Calculations on a freestanding (0001) thin film (t = 3.1 nm) of Al₃Ir (P6₃/mmc) (24 atomic layers, Al termination top and bottom, bulk-truncated d12 = 1.32 Å to the mixed Al/Ir layer, 300 K, I ∥ [11-20]) with RPBE on rescaled r2SCAN geometries (remark: not checked against measurements) yield a ballistic conductance per unit width of 12.3 G₀/nm, a ballistic conductance per unit area of 0.305 ×10¹⁵ S/m², a ratio of ballistic conductance per cross-sectional area to that of the bulk of 1.18, a relative conductivity σ/σ_bulk (constant-τ approximation, same τ for both) of 1.24 and a percentage of ballistic conductance carried by majority-spin electrons of 58 %.